Computed values

Formula, Space group, Theory, Result
Ga7CuLa2, P4mm, DFT (r2SCAN), N(EF) 0.23 per eV per atom
ThCr2Si2-type LaCo2P2, I4/mmm, DFT (r2SCAN), 5d-projected electron count per La site in the occupied bands 2.2; 4f-projected electron count per La site in the occupied bands 0.2; occupied La 4f band center relative to the Fermi level -1.88 eV; 3d-projected electron count per Co site in the occupied bands 8.0; occupied Co 3d band center relative to the Fermi level -2.29 eV; 3p-projected electron count per P site in the occupied bands 3.7
Sr9Sn3O2, P-3m1, DFT (r2SCAN), number of electrons per f.u. not assigned to any atom 0.90
La3YNi4, Pmm2, DFT (r2SCAN), imaginary part of the interband dielectric function at 3 eV 13; imaginary part of the interband dielectric function at 5 eV 6.2
CuIrCa2N, P4/mmm, DFT (r2SCAN), EFG Vzz (Ca) -4.15 ×10²¹ V/m²; electric field gradient asymmetry η at the calcium nucleus 0.66; size of the Ca NMR quadrupolar coupling CQ 4.10 MHz; highest-frequency Ca NQR line 0.837 MHz; EFG Vzz (Cu) -0.62 ×10²¹ V/m²; electric field gradient asymmetry η at the copper nucleus 0.00
PaK3F8, I4/mmm, DFT (r2SCAN), "ΔE to next CB 0.00 eV; hole effective mass mp* 13 m0; m*_DOS,h 12 m0; valence-band effective DOS at 300 K 1.1e+21 cm^-3; E(VB) − E(VB−1) 0.00 eV"
Pd2CoLa6, P2_1/c, DFT (r2SCAN), C11 49.1 GPa; C12 26.8 GPa; C13 25.4 GPa; C22 56.3 GPa; C23 22.6 GPa; C33 47.6 GPa
Mo3ScZnO8, Cc, r2SCAN+U, C44 51.1 GPa; C55 48.0 GPa; C66 49.3 GPa; C15 -4.0 GPa; C25 -10.5 GPa; C35 1.0 GPa
AlCrY2C, P4/mmm, DFT (r2SCAN), lightness in the CIE L*a*b* color space 76; a* (CIELAB colour) -1; CIELAB yellow-blue coordinate b* 6; colour coordinate C* (CIELAB) 6
Cs4AuSe, I41/amd, DFT (r2SCAN), mean atomic volume 52 Å3/atom
YAsSe, P4/nmm, DFT (r2SCAN), distance between nearest arsenic atoms 2.76 Å; minimum Y–Se interatomic distance 2.89 Å
Zn2Ag4Ba3, C2/m, DFT (r2SCAN), unscreened plasma energy of the conduction electrons 3.75 eV; smallest eigenvalue of the unscreened plasma frequency tensor 3.19 eV; energy of the lowest plasmon mode 7.43 eV; −ε1/ε2 at 633 nm 0.86; opaque-surface solar absorptance α_sol 35 %; daylight transmittance of a 10 nm film 41 %